Simulation summary

formula & symmetry & functional & shear modulus [GPa] & Young's modulus [GPa] \\
\hline
MgSnI4 & P-3m1 & r²SCAN & 6 & 14 \\